Calculated properties

- NaRbF2 (R-3m): r²SCAN lattice constant a 3.563 Å, lattice constant c 18.21 Å
- Cu3Ni2 (C2/m), (001) slab, 11.8 Å thick: PBEsol work function 4.65 eV